| Compound | Symmetry | Functional | Bulk modulus K [GPa] |
|---|---|---|---|
| MgIn2GeN4 | I-42m | DFT-PBEsol | 143 |
| HgZn5S4Te2 | Cm, No. 8 | Stillinger-Weber (force field) | 84 |
| KAgZn3S4 | Cm, No. 8 | SevenNet-0 (machine-learned potential) | 39 |
| Cd3HgSSeTe2 | Cm, No. 8 | Stillinger-Weber (force field) | 48 |
| LaYTa2O8 | P2, No. 3 | SevenNet-0+D3(BJ) (machine-learned potential) | 132 |
| Ga2Al2As3Sb | Fmm2, No. 42 | PET-MAD-S 1.6 (machine-learned potential) | 63 |
| NaBaSb | P4/nmm, No. 129 | DFT-PBEsol | 28 |
| SrMgAg5 | I-4m2, No. 119 | DFT-PBEsol | 72 |
| ordered Sr0.5Ca0.5Au | Fm-3m, No. 225 | DFT-PBEsol | 51 |
| Ti4CoPd | Cmmm, No. 65 | PET-OMat-S (machine-learned potential) | 136 |
| TaMo | Fd-3m, No. 227 | DFT (r2SCAN) | 238 |
| LaO | Fm-3m | PET-OMAD-S (machine-learned potential) | 135 |
| ScZn3InO6 | R3m, No. 160 | DFT-PBEsol | 150 |
| CaHfTiPt2 | I-4m2, No. 119 | hybrid DFT (HSE06) | 119 |
| LaAgZnIn | F-43m, No. 216 | MACE-MPA-0 (machine-learned potential) | 58 |
| Mg2CdZn2O5 | I-4m2, No. 119 | DFT-PBEsol | 126 |